First-principles data

Within DFT-PBEsol, ordered Cs0.5Rb0.5BrF6 in R-3m is found to have a CsBrF6–RbBrF6 mixing energy (R-3m endmembers as reference) of 0.936 meV/atom.